Q: What does r2SCAN give for NaSr2Ta3O9 (P-3m1)?
A: The electronic DOS in a window of about ±0.4 eV centered on the Fermi energy is 0.194 states/eV per atom.

Task: estimate the HSE06 result for In4Al3P2As5 (P1).
Answer: calculated largest energy gap near the Fermi level 1.523 eV and calculated gap between the highest occupied and lowest unoccupied levels 1.523 eV

Task: estimate the r2SCAN result for a (110)-oriented IrPtNi₃Al₅ surface (P4mm) (6.2 Å thick) (remark: doubtful).
Answer: electronic DOS in a window of about ±0.2 eV centered on the Fermi energy 0.403 states/eV per atom

Task: estimate the LDA+U result for Au substituting for Mg (site 2 of 2) in Mg3Zn5O8 (Fmm2) (1 in 6).
Answer: net μ_spin per cell 0.990 μ_B and largest local magnetic moment (spin contribution) 0.433 μ_B

Task: estimate the r2SCAN result for the (010) surface of ZrPt6Zn5 (Cmmm) (12.0 Å film).
Answer: specific surface energy 1.77 J/m2

Q: What does r2SCAN give for a (112̄0)-oriented FeCo₅Pd surface (R3m) (3.8 Å thick) (remark: doubtful: it includes the strain energy of another functional's geometry)?
A: The specific surface energy is 2.21 J/m2.

Q: What does LDA give for VNi₃ (Pmmn) (remark: doubtful: it includes the strain energy of another functional's geometry)?
A: The formation energy from the elements is -0.27 eV atom⁻¹.

Q: What does r2SCAN give for a neutral barium monovacancy (site 1 of 2) in Ba₆IrPtAu₂ (R3) (calculated in a cell of 30 atoms)?
A: The electronic DOS in a window of about ±0.4 eV centered on the Fermi energy is 0.631 states/eV per atom.